Computed values

Within r2SCAN+rVV10, N-ended Ta2N(−12−11) covered by Sr(111) is found to have a work of separation W_sep of 1.73 J/m^2, a wetting angle of 0 deg and an interlayer distance at the interface of 1.72 Å.
an orthorhombic CaSO4(001)/orthorhombic MgTe2O5(010) stack, lattice match 2 was studied in r2SCAN+rVV10, where its work of separation W_sep equals 0.867 J/m^2, its closest atomic contact across the interface equals 2.07 Å and its interfacial dipole energy equals 0.502 eV.